Calculated properties

electron-impact fragmentation of YCl₂(SH) gas into the positive ion YCl₂⁺ and the negative ion SH⁻
functional: ωB97M-V//ωB97X-D3(BJ)
remark: not checked against measurements
0 K thermochemical limit for the reaction: 8.35 eV

gas-phase electron-impact dissociative ionization SiH₂F₂ + e⁻ → H⁺ + SiHF₂ + 2e⁻
functional: ωB97M-V//ωB97X-D3(BJ)
remark: not checked against measurements
0 K thermochemical limit for the reaction: 17.55 eV

dissociative (e,2e) ionization of gas-phase Si(GeH₃)F₃ to GeH₃⁺ and neutral SiF₃
functional: ωB97M-V//ωB97X-D3(BJ)
remark: not checked against measurements
0 K thermochemical limit for the reaction: 11.31 eV

the gas-phase dissociative electron attachment e⁻ + Ga(OMe) → Ga + OCH3⁻
functional: B2GP-PLYP-D3(BJ)//ωB97X-D3(BJ)
remark: not checked against measurements
0 K thermochemical limit for the reaction: 2.65 eV

gas-phase dissociative ionization e⁻ + Hf(SiH3)(OMe)3 → Hf(SiH3)(OMe)2⁺ + OCH3 + 2 e⁻
functional: PBE0-D3(BJ)//ωB97X-D3(BJ)
remark: not checked against measurements
0 K thermochemical limit for the reaction: 11.27 eV

gas-phase dissociative ionization e⁻ + SnMe(OMe)2 → SnMe(OMe)⁺ + OCH3 + 2 e⁻
functional: r2SCAN-D4//ωB97X-D3(BJ)
remark: not checked against measurements
0 K thermochemical limit for the reaction: 9.71 eV

dissociative (e,2e) ionization of gas-phase AlCl₃(AsH₃) to AsH₃⁺ and neutral AlCl₃
functional: ωB97M-V//ωB97X-D3(BJ)
remark: not checked against measurements
0 K thermochemical limit for the reaction: 10.31 eV

gas-phase electron-impact dissociative ionization ZnClI + e⁻ → Cl⁺ + ZnI + 2e⁻
functional: ωB97M-V//ωB97X-D3(BJ)
remark: not checked against measurements
0 K thermochemical limit for the reaction: 17.32 eV

gas-phase electron-impact dissociative ionization SiCl₂(NH₂)₂ + e⁻ → Cl⁺ + SiCl(NH₂)₂ + 2e⁻
functional: B2GP-PLYP-D3(BJ)//ωB97X-D3(BJ)
remark: not checked against measurements
0 K thermochemical limit for the reaction: 17.76 eV

dissociative attachment process e + TaF₃Cl → Cl⁻ + TaF₃ in the gas phase
functional: r2SCAN-D4//ωB97X-D3(BJ)
remark: not checked against measurements
0 K thermochemical limit for the reaction: 0.86 eV

gas-phase dissociative ionization e⁻ + Ga(Me-amd) → Ga⁺ + Me-amd + 2 e⁻, Me-amd: N,N'-dimethylacetamidinato
functional: ωB97M-V//ωB97X-D3(BJ)
remark: not checked against measurements
0 K thermochemical limit for the reaction: 9.52 eV

dissociative attachment of a free electron to SiHFBr (gas phase, products SiFBr⁻ and H)
functional: B2GP-PLYP-D3(BJ)//ωB97X-D3(BJ)
remark: not checked against measurements
0 K thermochemical limit for the reaction: 0.97 eV

gas-phase dissociative ionization e⁻ + GaMeI → GaI⁺ + CH3 + 2 e⁻
functional: r2SCAN-D4//ωB97X-D3(BJ)
remark: not checked against measurements
0 K thermochemical limit for the reaction: 10.00 eV

the gas-phase dissociative electron attachment e⁻ + Ir(CNMe) → Ir + CNMe⁻ (as loosely held pieces), CNMe: methyl isocyanide
functional: ωB97M-V//ωB97X-D3(BJ)
remark: not checked against measurements
0 K thermochemical limit for the reaction: 2.75 eV

the gas-phase dissociative electron attachment e⁻ + AlH2(NMe2) → AlH2 + NMe2⁻
functional: ωB97M-V//ωB97X-D3(BJ)
remark: not checked against measurements
0 K thermochemical limit for the reaction: 3.65 eV

dissociative (e,2e) ionization of gas-phase MnH(CO)₅ to CO⁺ and neutral MnH(CO)₄
functional: r2SCAN-D4//ωB97X-D3(BJ)
remark: not checked against measurements
0 K thermochemical limit for the reaction: 15.92 eV

gas-phase ion-pair formation e⁻ + SeHMe → SeMe⁺ + H⁻ + e⁻
functional: r2SCAN-D4//ωB97X-D3(BJ)
remark: not checked against measurements
0 K thermochemical limit for the reaction: 11.25 eV

gas-phase electron-impact dissociative ionization BrF₃ + e⁻ → F⁺ + BrF₂ + 2e⁻
functional: B2GP-PLYP-D3(BJ)//ωB97X-D3(BJ)
remark: not checked against measurements
0 K thermochemical limit for the reaction: 19.61 eV

the gas-phase dissociative electron attachment e⁻ + GeH2(OMe)2 → GeH2(OMe)⁻ + OCH3
functional: CCSD(T)//ωB97X-D3(BJ)
remark: not checked against measurements
0 K thermochemical limit for the reaction: 2.18 eV

Y(SiH₃)₂⁻ formation through loss of neutral SiH₃ in DEA to gaseous Y(SiH₃)₃
functional: B2GP-PLYP-D3(BJ)//ωB97X-D3(BJ)
remark: not checked against measurements
0 K thermochemical limit for the reaction: 0.89 eV

gas-phase dissociative electron attachment e⁻ + Mo(MeCp)(NO) → Mo(NO) + MeCp⁻
functional: ωB97M-V//ωB97X-D3(BJ)
remark: not checked against measurements; a ground state's spin is unsure; spin-contaminated
0 K thermochemical limit for the reaction: 1.99 eV

gas-phase dissociative electron attachment e⁻ + GeMe(NH2)3 → GeMe(NH2)2⁻ + NH2
functional: CCSD(T)//ωB97X-D3(BJ)
remark: not checked against measurements
0 K thermochemical limit for the reaction: 2.41 eV

O⁻ + TeOBr⁺ ion-pair channel of gas-phase TeO₂Br under electron impact
functional: r2SCAN-D4//ωB97X-D3(BJ)
remark: not checked against measurements
0 K thermochemical limit for the reaction: 10.18 eV

gas-phase reaction e + (NbCl₅)2 → e + NbCl₅⁺ + NbCl₅⁻
functional: r2SCAN-D4//ωB97X-D3(BJ)
remark: not checked against measurements
0 K thermochemical limit for the reaction: 7.53 eV

the gas-phase dissociative ionization e⁻ + InMe(NMe2)2 → In(NMe2)2⁺ + CH3 + 2 e⁻
functional: B2GP-PLYP-D3(BJ)//ωB97X-D3(BJ)
remark: not checked against measurements; a ground state's spin is unsure
0 K thermochemical limit for the reaction: 8.92 eV

ReO⁻ formation through loss of neutral OH in DEA to gaseous ReO(OH)
functional: r2SCAN-D4//ωB97X-D3(BJ)
remark: not checked against measurements
0 K thermochemical limit for the reaction: 3.64 eV

the gas-phase ion-pair formation e⁻ + S2F2 → SSF⁺ + F⁻ + e⁻, parent molecule: disulfur difluoride
functional: B2GP-PLYP-D3(BJ)//ωB97X-D3(BJ)
remark: not checked against measurements
0 K thermochemical limit for the reaction: 8.90 eV

the gas-phase dissociative electron attachment e⁻ + C2F6 → C2F5⁻ + F, parent molecule: hexafluoroethane
functional: B2GP-PLYP-D3(BJ)//ωB97X-D3(BJ)
remark: not checked against measurements
0 K thermochemical limit for the reaction: 3.44 eV

ionizing electron–molecule collision e + P(SiH₃) → SiH₃ + P⁺ + 2e in the gas phase
functional: r2SCAN-D4//ωB97X-D3(BJ)
remark: not checked against measurements
0 K thermochemical limit for the reaction: 13.24 eV

gas-phase electron-impact dissociative ionization RhH(CO) + e⁻ → H⁺ + Rh(CO) + 2e⁻
functional: B2GP-PLYP-D3(BJ)//ωB97X-D3(BJ)
remark: not checked against measurements
0 K thermochemical limit for the reaction: 16.31 eV

the gas-phase ion-pair formation e⁻ + Pd(hfac)2 → Pd(hfac)⁺ + hfac⁻ + e⁻, hfac: hexafluoroacetylacetonato
functional: B2GP-PLYP-D3(BJ)//ωB97X-D3(BJ)
remark: not checked against measurements
0 K thermochemical limit for the reaction: 8.33 eV

gas-phase ion-pair formation e⁻ + HfF(NMe2)3 → HfF(NMe2)2⁺ + NMe2⁻ + e⁻
functional: PBE0-D3(BJ)//ωB97X-D3(BJ)
remark: not checked against measurements
0 K thermochemical limit for the reaction: 9.50 eV